| crystal | symmetry | system | functional | theoretical band gap Eg [eV] |
|---|---|---|---|---|
| RbKSe5 | Cm | - | LDA | 0.78 |
| Ca2Sc2Sb2P | I4/mmm | (100) surface, 12.1-Å-thick slab | HSE06 | 0.00 |
| LaAu4AgGa2 | R-3m | - | HSE06 | 0.00 |
| PtPdTe3S | P3m1 | freestanding sheet, 2-layer | HISS+SOC | 0.00 |
| Rb2NaZrOF5 | I4mm | (100) surface, 9.2-Å-thick slab | HSE06 | 5.73 |
| Ag2HgSI2 | Cmc21 | - | sX-LDA | 2.15 |
| In5P3Sb2 | Imm2 | - | r2SCAN | 0.00 |
| NiAuIn2 | P-3m1 | - | HISS | 0.00 |
| HfMn2P2 | I4/mmm | (100) surface, 5.7-Å-thick slab | PBEsol | 0.00 |
| CaIrP | P213 | - | HSE06 | 0.00 |
| IrPt3Sb8 | R-3 | (0001) surface, 3.7-Å-thick slab | HSE06 | 0.00 |
| LaRhPdIn2 | P4/nmm | (100) surface, 9.1-Å-thick slab | BLYP | 0.00 |
| Ca4IrZn | C2/c | (001) surface, 11.0-Å-thick slab | HSE06 | 0.00 |
| Cs2CdGeS4 | I-4 | - | HSE06 | 3.26 |
| NaLiPo2Se2S2 | F222 | - | HSE06 | 0.00 |
| Rh2AsSb | P21/c | (001) surface, 14.4-Å-thick slab | HSE06 | 0.00 |